Compound & Space group & Case & Theory & Remark & Result \\
\hline
intermetallic Fe$_{3}$Pt$_{12}$Al & P4/mmm, No. 123 & (001) plane strained biaxially by +2.25%, remaining dimensions unchanged & GGA-PBEsol & - & average nearest-neighbour interatomic distance 2.750 angstrom; minimum first-shell distance around Fe 2.742 angstrom; largest Fe–ligand distance in the first coordination shell 2.798 angstrom \\
FK$_{3}$O$_{4}$Se & P$\bar{4}$3m, No. 215 & fixed K$_{3}$TeO$_{4}$F cell & HSE & - & average nearest-neighbour interatomic distance 2.183 angstrom; mean distance between the selenium site and the 4 closest atoms 1.649 angstrom \\
O$_{6}$Si$_{2}$Sn & C222, No. 21 & fixed Si$_{2}$GeO$_{6}$ cell & r²SCAN & - & average nearest-neighbour interatomic distance 1.625 angstrom; mean distance between the tin site and the 4 closest atoms 1.913 angstrom \\
intermetallic Ti$_{3}$VRu$_{4}$ & P4/mmm, No. 123 & fixed Ti$_{3}$VFe$_{4}$ cell & GGA-PBEsol & - & average nearest-neighbour interatomic distance 2.506 angstrom; average first-shell bond length around the Ru site 2.615 angstrom \\
intermetallic Co$_{2}$Pb$_{5}$ & R$\bar{3}$m, No. 166 & fixed Pt$_{2}$Pb$_{5}$ cell & r²SCAN & - & average nearest-neighbour interatomic distance 2.873 angstrom; mean distance between the cobalt site and the 8 closest atoms 2.893 angstrom \\
As$_{2}$La$_{2}$SSc$_{4}$ & Cm, No. 8 & (001) plane strained biaxially by -2.4%, remaining dimensions unchanged & r²SCAN & - & average nearest-neighbour interatomic distance 2.693 angstrom; minimum first-shell distance around Sc 2.522 angstrom; largest Sc–ligand distance in the first coordination shell 2.994 angstrom \\
intermetallic SmAgPb & P6$_{3}$mc, No. 186 & applied [1$\bar{1}$00]–[0001] shear of +1.5% & GGA-PBEsol & - & average nearest-neighbour interatomic distance 2.974 angstrom; minimum first-shell distance around Pb 2.852 angstrom; largest Pb–ligand distance in the first coordination shell 3.498 angstrom \\
tetragonal perovskite strontium tin oxide & - & (001) plane strained biaxially by +3%, remaining dimensions unchanged & HSE & - & average nearest-neighbour interatomic distance 2.194 angstrom; minimum first-shell distance around O 2.054 angstrom; largest O–ligand distance in the first coordination shell 2.101 angstrom \\
intermetallic W$_{2}$Ru & P$\bar{3}$m1, No. 164 & fixed V$_{2}$Ru cell & r²SCAN & - & average nearest-neighbour interatomic distance 2.541 angstrom; average first-shell bond length around the W site 2.679 angstrom \\
ε-plutonium & - & - & GGA-PBEsol & not the ground state; doubtful & average nearest-neighbour interatomic distance 3.179 angstrom; closest interatomic contact involving plutonium 3.179 angstrom \\
titanium aluminum boride (TiAlB$_{4}$) & P6/mmm, No. 191 & (11$\bar{2}$0) plane strained biaxially by +3%, remaining dimensions unchanged & r²SCAN & - & average nearest-neighbour interatomic distance 1.963 angstrom; minimum first-shell distance around B 1.747 angstrom; largest B–ligand distance in the first coordination shell 1.784 angstrom \\
intermetallic PdAu$_{3}$Ga$_{6}$ & P3m1, No. 156 & fixed PdAu$_{3}$Sn$_{6}$ cell & GGA-PBEsol & - & average nearest-neighbour interatomic distance 2.735 angstrom; average first-shell bond length around the Ga site 2.993 angstrom \\